Calculations on Ni2Pt6GeSi3 in Pm with GGA-PBE (remark: doubtful: the cell and its end members may not have kept one structure) yield a mixing enthalpy with respect to Pm Ni8GeSi3 and Pm Pt8GeSi3 of 11.08 meV atom⁻¹.
Calculations on Ni7PtGeSi3 in Pm, #6 with PET-OMat-S (machine-learned potential) (remark: doubtful: the cell and its end members may not have kept one structure) yield a mixing enthalpy with respect to Pm Ni8GeSi3 and Pm Pt8GeSi3 of 6.962 meV atom⁻¹.